[HSE06 hybrid DFT] Ag2CuReO4Te [P212121]: calculated Eg = 2.4 eV
[r2SCAN meta-GGA] CsSc4S6 [P2/m]: calculated Eg = 0.0 eV